CoFe (No. 65) / r2SCAN+rVV10 / calculated E_g 0.00 eV [experiment: CoFe (phase not stated): band gap = 0 eV (metallic, no gap)]
GeGaSbTe4, two-dimensional crystal / DFT-HSE06 / calculated E_g 0.00 eV
InScN2 (No. 122) / DFT-PBEsol / calculated E_g 1.85 eV
SnSSe, two-dimensional crystal / DFT-HSE06 / calculated E_g 1.55 eV
Sr2ZrSnO6 (No. 87) / DFT-r2SCAN / calculated E_g 4.51 eV
InAl2Sb3 (P3m1) / DFT-PBE / calculated E_g 0.44 eV
HfZrTi2S8 (No. 35) / DFT-HSE06 (remark: doubtful: the step to a band edge, which was taken from another method's bands, may not hold here) / calculated E_g 0.77 eV
zinc blende cadmium telluride / DFT-PBEsol / calculated E_g 0.64 eV [experiment: band gap = 1.4 eV (zincblende)]
ZrNbN2 (No. 123), -1% uniaxial strain along [001] / DFT-PBEsol / calculated E_g 0.00 eV
ZnS (P63mc), at 12 GPa / DFT-PBEsol / calculated E_g 2.64 eV [experiment: ZnS (4H, P63mc) at ambient pressure: band gap = 3.85 eV]
YScTi2O6 (No. 164), on the lattice of YScAl2O6 / DFT-PBE / calculated E_g 0.00 eV
MgMnTe2 (No. 115) / DFT-HSE06 (remark: not the ground state) / calculated E_g 2.37 eV
SnWO5 (Pmn21), -1.5% biaxial strain in the (010) plane / PBE0@PBE / calculated E_g 3.40 eV
MgCdSe2 (No. 156), on the lattice of MgCdS2 / HSE06@PBE / calculated E_g 2.78 eV
rock salt titanium nitride, +1.5% uniaxial strain along [111] / DFT-PBEsol / calculated E_g 0.00 eV [experiment: unstrained TiN (rock-salt (B1), Fm-3m): band gap = 0 eV (a metal, no gap)]
GePb3C3Sn (No. 6), -2% biaxial strain in the (100) plane / DFT-PBE / calculated E_g 0.00 eV
GaBNP (No. 187), +2.4% uniaxial strain along [11-20], other dimensions held / PBEsol+D3 (remark: doubtful: the gap is so narrow that the bands may be crossed or inverted) / calculated E_g 0.12 eV
W3MoS2Se6 (P3m1) / HSE06+D3(BJ)-ATM / calculated E_g 1.25 eV
nickel oxide, two-dimensional crystal, -1.2% uniaxial strain in its plane, at right angles to a shortest lattice vector / DFT-PBEsol / calculated E_g 0.00 eV
σ-nickel pyrophosphate, +2% biaxial strain in the (001) plane, other dimensions held / HSEsol (remark: not the ground state) / calculated E_g 4.79 eV
zinc silicon nitride (No. 160) / GW (G0W0 from PBEsol) / calculated E_g 2.01 eV
GaAlSb2 (No. 156) / GW (G0W0 from PBE) / calculated E_g 0.74 eV
aluminum sulfide (No. 9) / PBE0@PBE / calculated E_g 4.68 eV [experiment: Al2S3 (P61): band gap = 4.1 eV]
Cu2HgSiSe4 (No. 82), at 4 GPa / PBE0 / calculated E_g 2.07 eV
HZO (No. 7) / DFT-PBEsol / calculated E_g 3.90 eV
InVO4 (I41/a) / DFT-HSE06 / calculated E_g 3.09 eV
Al2SeS (P-6m2), on the lattice of Ga2SeS / HSE06@PBE / calculated E_g 1.74 eV
CdInGaTe4 (P222) / DFT-PBEsol / calculated E_g 0.59 eV
MoVS3Te (No. 31) / PBE+D3(BJ) / calculated E_g 0.00 eV
Sc4Se3Te3 (Pm) / DFT-PBE / calculated E_g 0.00 eV
Hf4TiB5 (No. 71), on the lattice of Hf4TiC5 / DFT-r2SCAN / calculated E_g 0.00 eV
Ru3RhN (No. 221) / HSEsol / calculated E_g 0.00 eV